Simulation summary

Measurements on PbZrO3 (Pbam) find a density of 8.3 g/cm³. Calculations on the lead zirconium oxide PbZrO₃ [P4mm, No. 99] with rev-vdW-DF2 yield a crystal density of 7.847 g/cm^3, a ⟨dNN⟩ of 2.150 Å, an a-axis length of 4.145 Å, a unit cell dimension c of 4.266 Å and an avg. 1NN shell distance (Zr site) of 1.988 Å.
With PBEsol, we obtain for ordered Hf₀.₅Ti₀.₅O₂ [P4̄m2, No. 115] (on the lattice of HfZrO4) (remark: without LO-TO splitting) a highest Γ-point phonon frequency of 636 cm-1.